Computed values

Crystal; Space group; Functional; Remark; Mixing enthalpy with respect to Imm2 Ga2InNSb2 and Imm2 Ga2InNAs2 [meV/atom]
Ga4In2N2SbAs3; P1; vdW-DF3-opt2; doubtful: it includes the strain energy of another functional's geometry; 12.31